DFT results

amorphous InGaZnO4, Ga atom (bonded to 3 O and 1 H; to 4 O without the defect; 1.75 Å from the defect) at an O vacancy holding two H (charge +2; as one H on metal and a hydroxyl; the missing O was bonded to 2 Ga and 1 Zn; nearest metals Ga at 1.8 Å, Ga at 1.9 Å, Zn at 2.5 Å, Zn at 3.9 Å and Ga at 3.9 Å) by LAK on r²SCAN geometries (remark: such values missed their lab check; a learned potential made the glass) -> quadrupole coupling C_Q of ⁷¹Ga 26.9 MHz